Calculations on the reaction O-H* + Ru(EtCp)2 → O-Ru(EtCp)* + EtCpH (Ru(EtCp)2 = bis(ethylcyclopentadienyl)ruthenium) on OH-terminated hexagonal La2O3(0001) at a coverage of 10.0 OH nm⁻² (in-plane cell area 1.20 nm², pressure of the gas 10 Pa) with transition-state theory on optB88-vdW//r²SCAN+rVV10 (remark: r2SCAN+rVV10 missed its lab check on sticking probabilities; the slab has a lower form; the surface has many forms, and lower ones may exist) yield a kB T² d ln k/dT for the reaction from the adsorbed state at 250 °C of 2.05 eV, a base-10 logarithm of the unimolecular rate constant from the adsorbed state in s⁻¹ at 250 °C of -7.5, a log10 kr (reverse reaction, kr in s⁻¹) at 250 °C of 9.9 and a log10 of the reaction probability at 250 °C of -15.7.
Calculations on the reaction Hf(NMe2)4 → C8H23HfN4* + H* (by C-H scission; Hf(NMe2)4 = tetrakis(dimethylamido)hafnium) at a full inhibitor layer of aniline (bound by aniline → C6H6N* + ½ H2; 3.7 per nm²) on bare Cu(110) surface (in-plane cell area 1.08 nm², pressure of the gas 10 Pa) with transition-state theory on rev-vdW-DF2//r²SCAN+rVV10 (remark: not checked against measurements; with estimated vibrations) yield a kB T² d ln k/dT for the reaction from the adsorbed state at 250 °C of 1.30 eV, a base-10 logarithm of the unimolecular rate constant from the adsorbed state in s⁻¹ at 250 °C of -2.6, a log10 kr (reverse reaction, kr in s⁻¹) at 250 °C of 8.3 and a log10 of the reaction probability at 250 °C of -16.5.
With transition-state theory on optB88-vdW//r²SCAN+rVV10, we obtain for the reaction HfCp2Cl2 → C10H9Cl2Hf* + H* (by C-H scission; HfCp2Cl2 = dichlorobis(cyclopentadienyl)hafnium) at a full inhibitor layer of aniline (bound by aniline → C6H6N* + ½ H2; 2.7 per nm²), less one molecule per cell, on bare W(110) surface (in-plane cell area 1.48 nm², pressure of the gas 10 Pa) (remark: not checked against measurements; with estimated vibrations) a kB T² d ln k/dT for the reaction from the adsorbed state at 250 °C of 0.42 eV, a base-10 logarithm of the unimolecular rate constant from the adsorbed state in s⁻¹ at 250 °C of 9.0, a log10 kr (reverse reaction, kr in s⁻¹) at 250 °C of 4.8 and a log10 of the reaction probability at 250 °C of 0.0.
Calculations on the reaction MoCl5 → MoCl4* + Cl* at a full inhibitor layer of benzoic acid (bound by PhCOOH → C7H5O2* + ½ H2; 5.6 per nm²) on clean TiN (100) facet (in-plane cell area 1.78 nm², pressure of the gas 10 Pa) with transition-state theory on optB88-vdW//r²SCAN+rVV10 (remark: not checked against measurements; a surface atom is drawn up, over an unknown barrier; each molecule is taken to wait as the bound ion; from a constrained structure, not a true saddle; the adsorbed precursor is ionized, so this holds only at about one per cell; with estimated vibrations) yield a kB T² d ln k/dT for the reaction from the adsorbed state at 400 °C of 6.16 eV and a base-10 logarithm of the unimolecular rate constant from the adsorbed state in s⁻¹ at 400 °C of -35.3.
With transition-state theory on rev-vdW-DF2//r²SCAN+rVV10, we obtain for the reaction [C4H9O3P]H* + MoO2Cl2 → [C4H9O3P]MoO2Cl* + HCl at a full inhibitor layer of butylphosphonic acid (bound by BuPO3H2 + OH* → PC4H10O3* + H2O; 1.4 per nm²), less one molecule per cell, on amorphous WO3 with 4.1 × 10¹⁴ OH/cm² (model of W native oxide) (in-plane cell area 1.46 nm², pressure of the gas 10 Pa) (remark: not checked against measurements; a lower path may exist; from a constrained structure, not a true saddle; one patch of a glass that a learned potential made; the products lie above the transition state; with estimated vibrations) a kB T² d ln k/dT for the reaction from the adsorbed state at 400 °C of 0.69 eV, a base-10 logarithm of the unimolecular rate constant from the adsorbed state in s⁻¹ at 400 °C of 8.1 and a log10 of the reaction probability at 400 °C of -5.2.
Calculations on the reaction Mo(CO)6 → Mo(CO)5* + CO at a full inhibitor layer of (dimethylamino)dimethyl(octyl)silane (bound by SiMe2(nOct)(NMe2) + H* → SiC10H23* + C2H7N; 2.8 per nm²), less one molecule per cell, on amorphous SiO2 with 4.1 OH/nm² (in-plane cell area 1.45 nm², pressure of the gas 10 Pa) with transition-state theory on HSE06-D3(BJ)//r²SCAN+rVV10 (remark: not checked against measurements; one patch of a glass that a learned potential made; the reference layer relaxed to a lower form; the slab has a lower form; with estimated vibrations) yield a kB T² d ln k/dT for the reaction from the adsorbed state at 250 °C of 1.50 eV, a base-10 logarithm of the unimolecular rate constant from the adsorbed state in s⁻¹ at 250 °C of -2.5, a log10 kr (reverse reaction, kr in s⁻¹) at 250 °C of 5.1, a −kB d ln k_des/d(1/T) of the gaseous product at 250 °C of 0.08 eV, a lg(k_des/s⁻¹) for gaseous product desorption, T = 250 °C of 12.7 and a log10 of the reaction probability at 250 °C of -14.7.
With transition-state theory on rev-vdW-DF2//r²SCAN+rVV10, we obtain for the reaction [C5H7O2]* + Mo(C6H6)2 → [C5H7O2]Mo(C6H6)* + C6H6 at a full inhibitor layer of acetylacetone (enol) (bound by Hacac + NH2* → C5H7O2* + NH3; 3.4 per nm²), less one molecule per cell, on NH2/NH-terminated amorphous Si3N4 (4.3 NH2/nm², 4.3 NH/nm²) (in-plane cell area 1.16 nm², pressure of the gas 10 Pa) (remark: not checked against measurements; from a constrained structure, not a true saddle; its edge-sharing tetrahedra may be unusually reactive; one patch of a glass that a learned potential made; the slab has a lower form; with estimated vibrations) a kB T² d ln k/dT for the reaction from the adsorbed state at 250 °C of 1.24 eV and a base-10 logarithm of the unimolecular rate constant from the adsorbed state in s⁻¹ at 250 °C of 0.3.
Calculations on the reaction O-H* + ZnEt2 → O-ZnEt* + C2H6 (ZnEt2 = diethylzinc) at a full inhibitor layer of (dimethylamino)trimethylsilane (bound by SiMe3(NMe2) + H* → SiC3H9* + C2H7N; 2.5 per nm²), less one molecule per cell, on amorphous HfO2 with 6.7 OH/nm² (in-plane cell area 1.19 nm², pressure of the gas 10 Pa) with transition-state theory on HSE06-D3(BJ)//r²SCAN+rVV10 (remark: not checked against measurements; one patch of a glass that a learned potential made; with estimated vibrations) yield a kB T² d ln k/dT for the reaction from the adsorbed state at 250 °C of 0.35 eV, a base-10 logarithm of the unimolecular rate constant from the adsorbed state in s⁻¹ at 250 °C of 9.8, a log10 kr (reverse reaction, kr in s⁻¹) at 250 °C of -0.8, a −kB d ln k_des/d(1/T) of the gaseous product at 250 °C of 0.30 eV, a lg(k_des/s⁻¹) for gaseous product desorption, T = 250 °C of 11.7 and a log10 of the reaction probability at 250 °C of 0.0.
Calculations on the reaction CoCp2 → C10H9Co* + H* (by C-H scission; CoCp2 = bis(cyclopentadienyl)cobalt) at a full inhibitor layer of bis(dimethylamino)dimethylsilane (bound by SiMe2(NMe2)2 → SiC6H17N2* + ½ H2; 1.9 per nm²), less one molecule per cell, on bare Ru(0001) surface (in-plane cell area 1.57 nm², pressure of the gas 10 Pa) with transition-state theory on r²SCAN+rVV10 (remark: not checked against measurements; with estimated vibrations) yield a kB T² d ln k/dT for the reaction from the adsorbed state at 250 °C of 0.30 eV, a log10(A / s⁻¹) for the reaction from the adsorbed state at 250 °C of 13.1, a base-10 logarithm of the unimolecular rate constant from the adsorbed state in s⁻¹ at 250 °C of 10.2, a log10 kr (reverse reaction, kr in s⁻¹) at 250 °C of 5.6 and a log10 of the reaction probability at 250 °C of 0.0.
Calculations on the reaction Ru(C6H6)* + H2 → Ru(H2)* + C6H6 (with the co-reactant's H-H bond parted) on hydroxylated monoclinic ZrO2(-111), with 4.5 bridging OH per nm², carrying the product of Ru(C6H6)(chd) → Ru(C6H6)* + chd (in-plane cell area 1.33 nm², pressure of the gas 10 Pa) with transition-state theory on rev-vdW-DF2//r²SCAN+rVV10 (remark: not checked against measurements; a lower path may exist) yield a kB T² d ln k/dT for the reaction from the adsorbed state at 250 °C of 0.71 eV, a base-10 logarithm of the unimolecular rate constant from the adsorbed state in s⁻¹ at 250 °C of 5.1 and a log10 of the reaction probability at 250 °C of -13.1.
With transition-state theory on optB88-vdW//r²SCAN+rVV10, we obtain for the reaction MoO2Br2 → MoO2Br* + Br* at a full inhibitor layer of butanethiol (bound by BuSH → C4H9S* + ½ H2; 5.9 per nm²) on bare Mo(110) surface (in-plane cell area 1.54 nm², pressure of the gas 10 Pa) (remark: not checked against measurements; from a constrained structure, not a true saddle; the adsorbed precursor is ionized, so this holds only at about one per cell; the inhibitors move aside, over an unknown barrier; the top may be a constrained point on the way into the layer; with estimated vibrations) a kB T² d ln k/dT for the reaction from the adsorbed state at 400 °C of 2.16 eV and a base-10 logarithm of the unimolecular rate constant from the adsorbed state in s⁻¹ at 400 °C of -4.0.
With transition-state theory on HSE06-D3(BJ)//r²SCAN+rVV10, we obtain for the reaction RuEt(CO)2* + H2 → RuH(CO)2* + C2H6 on Cu2O(100) with 5.6 bridging OH per nm² (a model of copper's native oxide), carrying the product of O-H* + RuCpEt(CO)2 → O-RuEt(CO)2* + CpH (in-plane cell area 1.43 nm², pressure of the gas 10 Pa) (remark: not checked against measurements; a higher saddle may lie on the way; the path was followed in a higher electronic state; the precursor's own reaction is doubtful) a kB T² d ln k/dT for the reaction from the adsorbed state at 250 °C of 1.05 eV, a base-10 logarithm of the unimolecular rate constant from the adsorbed state in s⁻¹ at 250 °C of 0.3 and a log10 of the reaction probability at 250 °C of -12.6.
Calculations on the reaction MoO2Cl2 → MoOCl2* + O* at a full inhibitor layer of aniline (bound by aniline → C6H6N* + ½ H2; 3.9 per nm²) on distorted cubic TaN(100), bare (in-plane cell area 1.54 nm², pressure of the gas 10 Pa) with transition-state theory on r²SCAN+rVV10 (remark: not checked against measurements; from a constrained structure, not a true saddle; its electronic state is in doubt; other bonds change too; the adsorbed precursor is ionized, so this holds only at about one per cell; the ideal slab's distortion is peculiar to this cell; with estimated vibrations) yield a kB T² d ln k/dT for the reaction from the adsorbed state at 400 °C of 0.34 eV, a log10(A / s⁻¹) for the reaction from the adsorbed state at 400 °C of 9.9 and a base-10 logarithm of the unimolecular rate constant from the adsorbed state in s⁻¹ at 400 °C of 7.3.
With transition-state theory on optB88-vdW//r²SCAN+rVV10, we obtain for the reaction Hf(NMe2)4 → C8H23HfN4* + H* (by C-H scission; Hf(NMe2)4 = tetrakis(dimethylamido)hafnium) at a full inhibitor layer of pyridine (bound by pyridine → C5H4N* + ½ H2; 4.2 per nm²), less one molecule per cell, on bare Pt(111) surface (in-plane cell area 1.67 nm², pressure of the gas 10 Pa) (remark: not checked against measurements; with estimated vibrations) a kB T² d ln k/dT for the reaction from the adsorbed state at 250 °C of 0.98 eV, a base-10 logarithm of the unimolecular rate constant from the adsorbed state in s⁻¹ at 250 °C of -0.2, a log10 kr (reverse reaction, kr in s⁻¹) at 250 °C of 5.2 and a log10 of the reaction probability at 250 °C of -10.0.
Calculations on the reaction Mo(MeCp)(CO)(NO)* + H2 → MoH(MeCp)(CO)(NO)* + H* (with that H on an atom that held the fragment, with further changes of bonds) on amorphous MoO3 with 4.1 OH per nm² (a model of molybdenum's native oxide), carrying the product of Mo(MeCp)(CO)2(NO) → Mo(MeCp)(CO)(NO)* + CO (in-plane cell area 1.46 nm², pressure of the gas 10 Pa) with transition-state theory on HSE06-D3(BJ)//r²SCAN+rVV10 (remark: not checked against measurements; a spin crossing wasn't calculated; its electronic state is in doubt; one patch of a glass that a learned potential made; the precursor's own reaction is doubtful) yield a kB T² d ln k/dT for the reaction from the adsorbed state at 250 °C of 1.01 eV, a base-10 logarithm of the unimolecular rate constant from the adsorbed state in s⁻¹ at 250 °C of 1.2 and a log10 of the site-normalized forward reaction rate in s⁻¹ at 250 °C, treating the reaction as irreversible of -6.5.
With transition-state theory on optB88-vdW//r²SCAN+rVV10, we obtain for the reaction Mo(PhEt)2 → C16H19Mo* + H* (by C-H scission; Mo(PhEt)2 = bis(ethylbenzene)molybdenum) on bare Co(0001) surface (in-plane cell area 1.47 nm², pressure of the gas 10 Pa) (remark: r2SCAN+rVV10 missed its lab check on sticking probabilities; a higher saddle may lie on the way; a lower path may exist; the adsorbed molecule has a nearly broken bond; with estimated vibrations) a kB T² d ln k/dT for the reaction from the adsorbed state at 250 °C of 0.48 eV and a base-10 logarithm of the unimolecular rate constant from the adsorbed state in s⁻¹ at 250 °C of 7.6.